First-principles data

r2SCAN+rVV10 run on NbVCTe₂ in P3m1 finished: number of electrons in occupied 4d states per Nb atom = 4.2, number of electrons in occupied 3d states per V atom = 3.9, occupied V 3d band centre relative to E_F = -2.49 eV, number of electrons in occupied 2p states per C atom = 3.3, occupied C 2p band centre relative to E_F = -4.20 eV, number of electrons in occupied 5s states per Te atom = 1.8
r2SCAN+rVV10 run on Y₂ScTe₃ in Immm finished: elastic stiffness C11 = 105 GPa, elastic stiffness C12 = 18.6 GPa, elastic stiffness C13 = 79.2 GPa, elastic stiffness C22 = 172 GPa, elastic stiffness C23 = 18.2 GPa, elastic stiffness C33 = 107 GPa